Calculations on Y6CoBi2(011) surface in Imm2 with r2SCAN+rVV10 yield a γ_surf of 1.0 J/m2.
With r2SCAN+rVV10, with independent particles, we obtain for Ti4CrBi2 in I4/mcm an extinction coefficient k of the film at 365 nm of 3.04 and a film RI at 365 nm of 3.16.
Calculations on Ag2Au3Zn3(102) surface in P4mm with DFT (PBEsol) yield a γ_surf of 1.1 J/m2.
With DFT (r2SCAN), we obtain for CaTiAs2 in R-3m a magnetic moment per atom of 0.0 μB/atom.
Calculations on BaAs2 in Pc with DFT (r2SCAN) yield a density of 5.27 g/cm^3, an energy above the convex hull of competing phases of -1 meV/atom and a cohesive energy per atom of 3.57 eV/atom.
Calculations on strontium metaphosphate (SrP2O6) in P21/c with DFT (r2SCAN) yield a compression modulus of 52 GPa.
With r2SCAN+rVV10, we obtain for HfTaFe4 in P-3m1 a maximum atomic magnetic moment μ_max of 2.55 μB, a magnetization of 1.10 T, an unsigned degree of spin polarisation at E_F of 32 % and a magnetic energy difference ΔE = E_other − E_FM (lowest-energy other order) of 19 meV per magnetic atom.
With DFT (r2SCAN), we obtain for Ti3AlN in Pm-3m a plasma frequency anisotropy ω_p,mid/ω_p,max along the principal axes of 1, a planar-surface α_s of 48 %, a light transmittance τ_v of a layer of thickness 10 nm under daylight illumination of 17 %, a −ε_1/ε_2 at 633 nm of 0.00, a reflectivity at 633 nm of 47 % and a reflectivity difference ΔR between polarisations at λ = 633 nm of 0 points.
With AMSET without the carriers' screening of phonons (r2SCAN's bands fitted to HSE06's, with spin-orbit coupling), we obtain for AuGaTeSe in Cc an AMSET thermopower at n = 10¹⁹ cm⁻³ and T = 600 K of -358 uV/K, a Fröhlich scattering rate for electrons in the pristine material at 600 K of 53.5 per ps and a relative contribution of polar optical phonons to electron scattering in the pure crystal at 600 K of 89 %.
With DFT (r2SCAN), we obtain for Sr2GaN in Pnma a mean atomic volume of 25 Å³ per atom.
With DFT (r2SCAN), we obtain for vanadium monoarsenide (VAs) in Cmcm a formation energy per atom of -0.7 eV/atom.
With r2SCAN+rVV10, we obtain for Sc3S4 in C2/m a mean atomic volume of 20 Å³ per atom.
Calculations on Ba3DyRuIrO9 in P63mc with Meep, on r2SCAN with the gap of HSE06 yield a WGP extinction ratio at 365 nm of 5.9 dB and an optical transmission through the wire-grid polarizer (WGP) at 365 nm of 72 %.
Calculations on Ba3BiBO3 in P63/mmc (temperature: 900, bands: hse06, carriers: holes, doping: 19) with strained cells' levels (r2SCAN, without spin-orbit coupling) yield a valence-band deformation potential of 1.9 eV.
Calculations on Ca2ZnGa3 in Cm with DFT (r2SCAN) yield a plasma frequency anisotropy ω_p,mid/ω_p,max along the principal axes of 0.88, a planar-surface α_s of 45 %, a light transmittance τ_v of a layer of thickness 10 nm under daylight illumination of 16 %, a −ε_1/ε_2 at 633 nm of 0.00, a reflectivity at 633 nm of 53 % and a reflectivity difference ΔR between polarisations at λ = 633 nm of 5 points.
Calculations on Cr2TiO5 in Cmcm with r2SCAN+U yield a density of 4.35 g/cm^3 and an energy above the convex hull of competing phases of 43 meV/atom.
With r2SCAN+U, we obtain for CuFeAu2O4 in P2/m (remark: the magnetic order is undecided) a maximum atomic magnetic moment μ_max of 3.97 μB, a magnetization of 0.00 T, an unsigned degree of spin polarisation at E_F of 0.00 % and a magnetic energy difference ΔE = E_other − E_FM (lowest-energy other order) of -1 meV per magnetic atom.
With r2SCAN+U, we obtain for strontium hexahydroxocuprate(II) (Sr2Cu(OH)6) in P21/c a density of 3.98 g/cm^3 and an energy above the convex hull of competing phases of -12 meV/atom.
With r2SCAN+rVV10, we obtain for the (105) surface of La4Zn2O in I4/mmm an electron work function of 2.8 eV.
Calculations on TaW8(301) surface in I4/mmm with r2SCAN+rVV10 yield an electron work function of 4.9 eV.
With HSEsol, of the electrons alone, at long wavelengths, we obtain for Mg2CdTe3 in Cc a birefringence Δn of 0.005 and a refractive index of 2.366.
With r2SCAN+rVV10, we obtain for CsIn5S8 in C2/m a mean atomic volume of 24 Å³ per atom.
Calculations on PbTi2O6 in Pbcn with r2SCAN with the gap of HSE06, with independent particles yield a largest principal refractive index in the long-wavelength limit of 2.46 and a WDD single-effective-oscillator energy E_o of 6.2 eV.
With DFT (r2SCAN), we obtain for ScNbGe in I4/mmm a formation energy per atom of -0.7 eV/atom.
With r2SCAN+D4, we obtain for Zr2AsTe2 in R-3m a magnetic moment per atom of 0.0 μB/atom.
With vdW-DF3-opt2, we obtain for Pd5BiSe2 in I4/mmm a density of 9.86 g/cm^3, an energy above the convex hull of competing phases of 37 meV/atom and a density of states at the Fermi level of 0.55 per eV per atom.
With rev-vdW-DF2, we obtain for TaMoSe4 in P-6m2 a mean atomic volume of 21 Å³ per atom.
With AMSET without the carriers' screening of phonons (r2SCAN's bands fitted to HSE06's, with spin-orbit coupling), we obtain for ordered Cs0.5K0.5ClO4 in R-3m a relative contribution of polar optical phonons to electron scattering in the pure crystal at 600 K of 99 %, a thermoelectric power factor (PF) anisotropy ratio, best/worst axis, with electron doping optimised for the best axis (AMSET, T = 600 K) of 1.1, a (S²σ)_max along the best-performing axis (n-type, T = 600 K, AMSET) of 0.7 μW/(cm K²), an electrical conductivity at an electron concentration of 10¹⁹ cm⁻³ and 600 K (AMSET) of 4 S/cm and an AMSET carrier mobility at an n-type doping level of 10¹⁹ cm⁻³ and T = 600 K of 2 cm² V⁻¹ s⁻¹.
With r2SCAN+rVV10, we obtain for V3SCl7(01-12) surface in P3m1 (remark: may be polar) a γ_surf of 0.3 J/m2.
With anisotropic Eliashberg theory in r2SCAN, we obtain for MgZr8 in Cmcm (spin-orbit: if heavy) an anisotropic Eliashberg T_c (r2SCAN, with any spin-orbit correction) of 2.1 K.
Calculations on InSiTe3 in P-31m with DFT (r2SCAN) yield an ε_∞ (r2SCAN) of 12.30.
With hybrid DFT (HSE06), we obtain for Na2ZnGeO4 in Pc a calculated smallest direct gap of 4.62 eV, a calculated band gap including spin-orbit coupling of 4.53 eV, a density of 3.84 g/cm^3 and an energy above the convex hull of competing phases of -25 meV/atom.